Computed values

Q: What does r²SCAN give for orthorhombic MoWB2 in Pmc2_1?
A: The 5d-projected local density of states at the Fermi level per eV per tungsten atom is 0.72, the 4d-projected local density of states at the Fermi level per eV per molybdenum atom is 0.85 and the 2p-projected local density of states at the Fermi level per eV per boron atom is 0.10.

Task: estimate the HSE result for KSn4(PO4)3 in R3c.
Answer: theoretical smallest direct gap 4.80 eV, theoretical SOC-corrected band gap 4.75 eV and theoretical Eg^dir (with SOC) 4.75 eV